Computed values

According to PET-OMAD-S (machine-learned potential), In2B2AsP3 [P3m1] (remark: without LO-TO splitting) has a highest phonon wavenumber at q = 0 (without LO–TO splitting) of 803 cm^-1. At the vdW-DF2 level, NaLi2SeCl [I4mm] (remark: without LO-TO splitting) shows a highest phonon wavenumber at q = 0 (without LO–TO splitting) of 410 cm^-1.